DFT results

When an ordered monolayer of the amine C6H7N (R-NH2 → RNH2*, R = phenyl) on bare Ru(0001) substrate (areal density 3.17 nm⁻², 1-molecule supercell) is calculated with BEEF-vdW on rev-vdW-DF2 geometries (remark: this kind of calculation missed its lab check; such changes were mostly too negative), the change in work function on coating is -1.95 eV.